HSE06 run on NbW (Pmm2) (remark: doubtful: it includes the strain energy of another functional's geometry) finished: heat of formation = 0.1 eV atom⁻¹
optB86b-vdW run on WMo3Se8 (P-6m2) finished: heat of formation = -0.7 eV atom⁻¹
rev-vdW-DF2 run on Sn2GeSi9 (P3m1) finished: heat of formation = 0.1 eV atom⁻¹
PET-OMat-S (machine-learned potential) run on CaYB₄ (P6/mmm) finished: heat of formation = -0.4 eV atom⁻¹
r2SCAN+rVV10 run on Tl3InF4 (I4mm) finished: heat of formation = -1.9 eV atom⁻¹
MACE-MPA-0 (machine-learned potential) run on V₄Mo₃ (R-3m) finished: heat of formation = -0.1 eV atom⁻¹
r²SCAN run on Pb₂Mg₂SeSTe₂ (Pm) finished: heat of formation = -0.9 eV atom⁻¹
PBEsol run on PdAgSn₄ (P4/mmm) finished: heat of formation = -0.2 eV atom⁻¹
PBEsol run on Sc₃Al₄Ge₂ (P-62m) finished: heat of formation = -0.6 eV atom⁻¹
AM05 run on ZrNbC₂ (R-3m) finished: heat of formation = -0.8 eV atom⁻¹
LDA run on YNi₃Ag₂ (P6/mmm) finished: heat of formation = -0.1 eV atom⁻¹
SevenNet-0 (machine-learned potential) run on Sr₃CaO₄ (Pm-3m) finished: heat of formation = -2.8 eV atom⁻¹
r²SCAN run on B₇NP₆ (I-4m2) finished: heat of formation = -0.4 eV atom⁻¹
r2SCAN+D3(BJ)-ATM run on Lu₂TeS (R3m) finished: heat of formation = -1.8 eV atom⁻¹
PBEsol run on VWP2 (Pmc21) finished: heat of formation = -0.7 eV atom⁻¹
r2SCAN+D3(BJ) run on W₂VC₂Si (Cm) finished: heat of formation = 0.1 eV atom⁻¹